{"formula": "7L WS₂ (AbA BcB CaC AbA BcB CaC AbA)", "case": "sites lettered from the bottom, anions in capitals", "xc": "r2SCAN+rVV10", "remark": "not checked against measurements", "site-averaged electrostatic potential difference φ_2 − φ_1 (layers indexed bottom to top) [mV]": -46.2, "sheet density of electrons donated by layer 1 to layer 2 above [×10¹² cm⁻²]": 1.64, "site-averaged electrostatic potential difference φ_3 − φ_2 (layers indexed bottom to top) [mV]": -54.7, "sheet density of electrons donated by layer 2 to layer 3 above [×10¹² cm⁻²]": 1.69, "site-averaged electrostatic potential difference φ_4 − φ_3 (layers indexed bottom to top) [mV]": -55.4, "sheet density of electrons donated by layer 3 to layer 4 above [×10¹² cm⁻²]": 1.70}
{"formula": "4-layer stack of H-MoTe2 in AbA BcB CbC BaB stacking", "case": "sites lettered from the bottom, anions in capitals", "xc": "LDA", "remark": "not checked against measurements", "site-averaged electrostatic potential difference φ_2 − φ_1 (layers indexed bottom to top) [mV]": -51.3, "site-averaged electrostatic potential difference φ_3 − φ_2 (layers indexed bottom to top) [mV]": -5.4, "site-averaged electrostatic potential difference φ_4 − φ_3 (layers indexed bottom to top) [mV]": -77.3}
{"formula": "5-layer stack of BN in Ab Ba Cb Bc Cb stacking", "case": "sites lettered from the bottom, anions in capitals", "xc": "r2SCAN+rVV10", "remark": "not checked against measurements", "site-averaged electrostatic potential difference φ_2 − φ_1 (layers indexed bottom to top) [mV]": 22.4, "sheet density of electrons donated by layer 1 to layer 2 above [×10¹² cm⁻²]": -0.17, "site-averaged electrostatic potential difference φ_3 − φ_2 (layers indexed bottom to top) [mV]": -118.6, "sheet density of electrons donated by layer 2 to layer 3 above [×10¹² cm⁻²]": 3.24, "site-averaged electrostatic potential difference φ_4 − φ_3 (layers indexed bottom to top) [mV]": -2.7, "sheet density of electrons donated by layer 3 to layer 4 above [×10¹² cm⁻²]": -0.01}
{"formula": "a 5-layer stack of WSe2 in AbA BcB CaC BcB CaC stacking", "case": "sites lettered from the bottom, anions in capitals", "xc": "rev-vdW-DF2", "remark": "not checked against measurements", "site-averaged electrostatic potential difference φ_2 − φ_1 (layers indexed bottom to top) [mV]": -42.7, "site-averaged electrostatic potential difference φ_3 − φ_2 (layers indexed bottom to top) [mV]": -51.4, "site-averaged electrostatic potential difference φ_4 − φ_3 (layers indexed bottom to top) [mV]": 50.0, "site-averaged electrostatic potential difference φ_5 − φ_4 (layers indexed bottom to top) [mV]": -60.7}
{"formula": "5-layer stack of MoS2 in AbA BcB CbC BcB CaC stacking", "case": "sites lettered from the bottom, anions in capitals", "xc": "rev-vdW-DF2", "remark": "not checked against measurements", "site-averaged electrostatic potential difference φ_2 − φ_1 (layers indexed bottom to top) [mV]": -53.0, "site-averaged electrostatic potential difference φ_3 − φ_2 (layers indexed bottom to top) [mV]": -1.5, "site-averaged electrostatic potential difference φ_4 − φ_3 (layers indexed bottom to top) [mV]": 0.2, "site-averaged electrostatic potential difference φ_5 − φ_4 (layers indexed bottom to top) [mV]": -69.8}
{"formula": "4-layer stack of InSe in AbbA BccB CbbC BaaB stacking", "case": "sites lettered from the bottom, anions in capitals", "xc": "rev-vdW-DF2", "remark": "not checked against measurements", "site-averaged electrostatic potential difference φ_2 − φ_1 (layers indexed bottom to top) [mV]": 9.7, "site-averaged electrostatic potential difference φ_3 − φ_2 (layers indexed bottom to top) [mV]": 3.3, "site-averaged electrostatic potential difference φ_4 − φ_3 (layers indexed bottom to top) [mV]": -27.7}